Calculated properties

formula; symmetry; functional; valence spin splitting [meV]; valence spin splitting coefficient α [eV Å]; conduction spin splitting [meV]; conduction spin splitting coefficient α [eV Å]
actinium magnesium tin bromide (AcMgSnBr); R-3m; r²SCAN with spin–orbit coupling; 0.00; 0.00; 0.00; 0.00
C4H10Cl2S2Zn; P2_1/c; r²SCAN with spin–orbit coupling; 0.00; 0.00; 0.00; 0.00